HSE06 gives an O vacancy with added H and Cl near the interface of Si4O5N2 on Si(001) (0.3 Å into the amorphous Si4O5N2 from interface 1) (remark: one site in one model; its depth differs with its charge; not checked against measurements) an Eb (>0 bound, free-atom H and Cl reference), q = 0 conserved of 5.13 eV, a binding energy (positive if bound) relative to a free H atom and a free Cl atom (Fermi level at the VBM of Si) of 5.13 eV, a binding energy (positive if bound) relative to a free H atom and a free Cl atom (Fermi level at mid-gap of Si) of 5.13 eV and a binding energy (positive if bound) relative to a free H atom and a free Cl atom (Fermi level at the CBM of Si) of 5.13 eV.